DFT results

Crystal  System  Theory  Remark  Principal ⁹¹Zr hyperfine value (smallest in size) [MHz]  Principal ⁹¹Zr hyperfine value (middle in size) [MHz]  Principal ⁹¹Zr hyperfine value (largest in size) [MHz]
monoclinic zirconium(IV) oxide  Al_Zr–V_O center, charge +2, spin 1/2, on the O site with 3 Zr at a mean 2.09 Å, about C1 symmetry, nucleus: Zr with 7 O at 2.04 to 2.28 Å, 4.73 Å from the atom with the most spin  HSE06  the isotropic part is numerically unsure by about 3 MHz; the isotropic part lacks core polarization  -2.23  -2.26  -5.60